At the HSE03 level, 4H-SrMnO3 (P63/mmc) (remark: not the ground state) shows a magnetization M of 0.60 Bohr magnetons per atom.